First-principles data

| formula | case | functional | remark | quadrupole coupling C_Q of ²H [MHz] | field-gradient asymmetry η |
|---|---|---|---|---|---|
| amorphous ternary oxide containing indium and gallium in a mole ratio of 2 to 1 | H atom (of a hydroxyl; nearest O at 0.977 and 1.98 Å; its O has Ga at 2.02 Å (which has 5 O), In at 2.14 Å (4 O), In at 2.48 Å (6 O)) at interstitial H (charge -1; as a hydroxyl; nearest metals Ga at 2.5 Å, In at 2.5 Å, In at 2.9 Å, In at 2.9 Å and Ga at 2.9 Å) | r²SCAN | such values missed their lab check, which had only other elements; a learned potential made the glass; metals trap two of the electrons, and in HSE06 such forms are almost never as stable as charge +1; includes a lasting rearrangement of the glass | 0.257 | 0.04 |